First-principles data

* polar orthorhombic ZrO2 (space group Pca2_1) with 3.12% of the cations replaced by Ca and 3.12% by W, zero stress, single Zr30CaWO64 SQS, homogeneous polarization switching via Pbcm, O ions crossing the cation planes: r²SCAN+rVV10 (remark: this method missed its lab check; real films switch at far lower fields) intrinsic coercive field for forward switching, from the steepest slope of the energy path 14.2 MV/cm, Ec,int from the path's maximum slope, backward direction 14.8 MV/cm
* polar orthorhombic (Pca21) Hf0.25Zr0.75O2 with Sr on 3.12% of the cation sites and compensating vacancies on 1.56% of the O sites, stress-free, one quasi-random Zr24Hf7SrO63 cell, uniform polarization reversal with oxygen crossing the cation planes, through Pbcm: GGA-PBEsol (remark: the same calculation in r2SCAN+rVV10 missed its lab check; real films switch at far lower fields) intrinsic coercive field for forward switching, from the steepest slope of the energy path 15.7 MV/cm, Ec,int from the path's maximum slope, backward direction 15.9 MV/cm